DFT results

## interstitial H in a-InGaZnO4 at a reduced density of 5.53 g/cm³, charge -1, as a hydroxyl whose O is bonded to In at 2.12 Å, In at 2.23 Å, In at 2.58 Å, with the next O 1.75 Å from H
DFT (r2SCAN) results
remark: a learned potential made the glass; this method's wavenumbers just missed their lab check
O-H stretching vibration wavenumber without anharmonic correction: 3438 cm⁻¹
interatomic distance of the O–H bond: 0.978 Å
net Bader charge of H: 0.61 e

## H interstitial in amorphous In-Ga-Zn-O (In:Ga:Zn = 1:2:1), charge -1, as a hydroxyl whose O is bonded to Ga at 1.93 Å, In at 2.33 Å, with the next O 1.82 Å from H
DFT (r2SCAN) results
remark: a learned potential made the glass; this method's wavenumbers just missed their lab check
O-H stretching vibration wavenumber without anharmonic correction: 3485 cm⁻¹
interatomic distance of the O–H bond: 0.975 Å
net Bader charge of H: 0.60 e